- MgCd2S2Te (P3m1), +4.5% biaxial strain in the (0001) plane: r²SCAN E_strain 29.27 meV/atom, direction-averaged in-plane stress σ_ip (positive for tension) 3.603 GPa
- ordered GeSe0.5Te0.5 (R3m), +3% biaxial strain in the (0001) plane: rev-vdW-DF2 E_strain 11.55 meV/atom, direction-averaged in-plane stress σ_ip (positive for tension) 2.258 GPa
- SnPtS2TeSe (C2/m), -1.2% uniaxial strain along [010]: r2SCAN+D3(BJ) E_strain 1.128 meV/atom, σ_uniaxial (tensile > 0) -1.247 GPa
- Ag2Ga2S3Te (C2), -0.75% biaxial strain in the (010) plane: AM05 E_strain 0.612 meV/atom, direction-averaged in-plane stress σ_ip (positive for tension) -0.515 GPa
- InGa3P3As (R3m), -1.5% biaxial strain in the (0001) plane, other dimensions held: GFN1-xTB (tight binding) E_strain 5.340 meV/atom, direction-averaged in-plane stress σ_ip (positive for tension) -2.525 GPa
- rock-salt CdS (Fm-3m), +2% biaxial strain in the (111) plane: GGA-PBEsol E_strain 6.256 meV/atom, direction-averaged in-plane stress σ_ip (positive for tension) 2.516 GPa
- beta-Si3N4, +3.38% shear strain between [0001] and [1-100]: GGA-PBEsol E_strain 3.601 meV/atom, shearing stress (τ) 3.259 GPa
- Zr6WPt (I4/mmm), -2.4% uniaxial strain along [110]: PET-MAD-S 1.6 (machine-learned potential) E_strain 4.006 meV/atom, σ_uniaxial (tensile > 0) -2.618 GPa
- Mg2HfZrN4 (P2/m), +2.4% biaxial strain in the (010) plane: GGA-PBEsol E_strain 16.50 meV/atom, direction-averaged in-plane stress σ_ip (positive for tension) 9.653 GPa
- TiAuIn (F-43m), +2% biaxial strain in the (001) plane: r²SCAN E_strain 7.309 meV/atom, direction-averaged in-plane stress σ_ip (positive for tension) 2.880 GPa
- LiScPb2O6 (R3), +0.8% uniaxial strain along [11-20]: GGA-PBEsol E_strain 0.351 meV/atom, σ_uniaxial (tensile > 0) 1.126 GPa
- Cu2CdSiSTe2Se (Cm), +1.2% shear strain between [100] and [010]: r2SCAN+SOC E_strain 0.173 meV/atom, shearing stress (τ) 0.190 GPa
- Al2SiS (I-42d), +2% uniaxial strain along [100]: PET-MAD-S 1.6 (machine-learned potential) E_strain 1.436 meV/atom, σ_uniaxial (tensile > 0) 1.133 GPa
- Mo3S3Se2Te (P3m1), -0.8% uniaxial strain along [1-100]: BEEF-vdW E_strain 0.737 meV/atom, σ_uniaxial (tensile > 0) -1.267 GPa
- ordered Sn0.6Si0.3Ge0.1 (R3m), -1% uniaxial strain along [11-20]: HSE E_strain 0.998 meV/atom, σ_uniaxial (tensile > 0) -1.080 GPa
- TiNiGe (Pnma), -0.75% biaxial strain in the (001) plane: GGA-PBEsol E_strain 1.471 meV/atom, direction-averaged in-plane stress σ_ip (positive for tension) -2.352 GPa
- In2Ga3As2Sb3 (R3m), +1% biaxial strain in the (10-10) plane, other dimensions held: HSE E_strain 2.360 meV/atom, direction-averaged in-plane stress σ_ip (positive for tension) 1.287 GPa
- Ag2HgSnS2Se2 (Fmm2), +2.4% biaxial strain in the (001) plane, other dimensions held: DFT-LDA E_strain 10.98 meV/atom, direction-averaged in-plane stress σ_ip (positive for tension) 2.798 GPa
- Sc4Se3SCl4 (Fmm2), +2% biaxial strain in the (001) plane, other dimensions held: r2SCAN+D3(BJ) E_strain 8.075 meV/atom, direction-averaged in-plane stress σ_ip (positive for tension) 2.550 GPa
- Ca3MgO4 (Cmmm), +0.8% uniaxial strain along [001]: rigid-ion Morse (force field) E_strain 0.360 meV/atom, σ_uniaxial (tensile > 0) 1.129 GPa
- B2NP (Pmc21), -2.4% biaxial strain in the (100) plane: GGA-PBEsol E_strain 20.86 meV/atom, direction-averaged in-plane stress σ_ip (positive for tension) -16.72 GPa
- Ba5Te3SSe (Cm), +3.6% shear strain between [001] and [010]: PET-OMAD-S (machine-learned potential) E_strain 4.163 meV/atom, shearing stress (τ) 0.977 GPa
- Rb2TeO3 (P321), +1.5% biaxial strain in the (0001) plane: GGA-PBEsol E_strain 1.759 meV/atom, direction-averaged in-plane stress σ_ip (positive for tension) 0.809 GPa
- Pd3In (Pm-3m), +0.8% uniaxial strain along [110]: SevenNet-0 (machine-learned potential) E_strain 0.326 meV/atom, σ_uniaxial (tensile > 0) 0.773 GPa
- A15 V3Ga, -1.5% biaxial strain in the (001) plane: PET-MAD-S 1.6 (machine-learned potential) E_strain 1.940 meV/atom, direction-averaged in-plane stress σ_ip (positive for tension) -1.772 GPa
- InBN2 (P-4m2), +1.5% uniaxial strain along [001]: SevenNet-l3i5+D3(BJ) (machine-learned potential) E_strain 1.896 meV/atom, σ_uniaxial (tensile > 0) 4.054 GPa
- SrCa4O5 (C2/m), +1.6% biaxial strain in the (001) plane: r²SCAN E_strain 5.244 meV/atom, direction-averaged in-plane stress σ_ip (positive for tension) 3.522 GPa
- ordered Sn0.5Si0.5O2 (Cmmm), +3% biaxial strain in the (010) plane, other dimensions held: WC E_strain 37.08 meV/atom, direction-averaged in-plane stress σ_ip (positive for tension) 18.03 GPa
- 2H-WS2 (P63/mmc), +1% uniaxial strain along [1-100]: rev-vdW-DF2 E_strain 1.132 meV/atom, σ_uniaxial (tensile > 0) 2.232 GPa
- ordered In0.5Al0.5P (P-4m2), +3% biaxial strain in the (100) plane: GFN1-xTB (tight binding) E_strain 15.84 meV/atom, direction-averaged in-plane stress σ_ip (positive for tension) 3.497 GPa
- Na3Ag3Sb2 (R-3m), +1% uniaxial strain along [0001]: r²SCAN E_strain 0.316 meV/atom, σ_uniaxial (tensile > 0) 0.388 GPa
- orthorhombic LaGaO3 (Pnma), -1.5% biaxial strain in the (001) plane: CHGNet 0.3.0+D3(BJ) (machine-learned potential) E_strain 3.728 meV/atom, direction-averaged in-plane stress σ_ip (positive for tension) -3.267 GPa